Simulation summary

formula & case & functional & remark & result \\
\hline
*NH3 + *F → *NH2 + *HF on Rh(100) & - & harmonic transition-state theory on optB88-vdW//rev-vdW-DF2 & the same calculation in rev-vdW-DF2 missed its lab check on barriers; a lower minimum lies just before the saddle & log10 of the forward rate constant in s⁻¹ (200 °C, per site at unit coverages) 5.8; log10 of the forward rate constant in s⁻¹ (300 °C, per site at unit coverages) 6.8; log10 of the forward rate constant in s⁻¹ (400 °C, per site at unit coverages) 7.5 \\
a-SiO2 with 2.1 OSiMe3/nm² and 2.1 OH/nm² & etch step (*O)3Si(OH) + HF(g) + NH3(g) → (*O)2SiF(OH) + *OH + NH3(g) (HF breaking the Si-O back bond, with NH3 as the proton's relay), at the Si that starts bonded to O at 1.60, O at 1.61, O at 1.62 and O at 1.65 Å, whose 1.61 Å bond breaks, 1.45 nm² cell & r2SCAN+rVV10 & not checked against measurements; one patch of a glass that a learned potential made; one site of one small amorphous model & reaction energy (from the separated reactants to the separated products) 0.70 eV; reaction energy (from the separated reactants to the separated products, at the best site found) -1.02 eV; reaction energy (from the separated reactants to the adsorbed products, before desorption) 0.07 eV \\